Simulation summary

## MeCpPtMe3/CH3OH thermal ALD of Pt on Pt(111), doses: 10 Pa for 2 s then 100 Pa for 10 s, with 5 s purges
a mean-field microkinetic model on rev-vdW-DF2 (worse than guessing on published processes) results
remark: this model missed its lab check; the model has no sink for the precursor's carbon, so any that stays limits growth; no growth of Pt, with solid C favoured; that may be false, as this functional puts deposition too far uphill
net Pt growth per cycle (100 °C): 0.00 atoms/nm²
net Pt growth per cycle (200 °C): 0.00 atoms/nm²
net Pt growth per cycle (300 °C): 0.00 atoms/nm²
net Pt growth per cycle (400 °C): 0.00 atoms/nm²